Computed values

crystal, space group, case, theory, remark, result, measured
rhombohedral In₇P₅As₂, #160, +1.5% biaxial strain in the (0001) plane, GFN1-xTB (tight binding), -, volume 27.4 Å³/atom, -
MnP-type NiSi, Pnma, -, DFT-LDA, -, formation energy -0.55 eV/atom, formation enthalpy -89.6 kJ/mol (298 K)
rhombohedral VO, #166, -0.5% uniaxial strain along [0001], DFT (PBE), -, mean transverse strain 0.094 %, -
monoclinic Ge₃SiO₈, #12, +0.75% shear strain between [100] and [010], r2SCAN meta-GGA, -, calculated smallest direct gap 3.035 eV, -
rock-salt HfN, Fm-3m, -, DFT-LDA, -, formation energy -2.19 eV/atom, formation enthalpy -373.6 kJ/mol (298.15 K)
orthorhombic AgCoGe₂, #31, -, r2SCAN meta-GGA, doubtful: it includes the strain energy of another functional's geometry, formation energy 0.25 eV/atom, -
monoclinic InSc₃YN₅, #8, "+2% biaxial strain in the (010) plane, other dimensions held", DFT (PBEsol), -, electron effective mass 0.36 m_e, -
tetragonal Al₇Cu₃Ir₂Ru₂, #99, "+2.4% biaxial strain in the (100) plane, other dimensions held", PET-OMAD-S (machine-learned potential), -, "energy relative to the unstrained cell 16.09 meV/atom; mean in-plane stress, positive in tension 7.690 GPa", -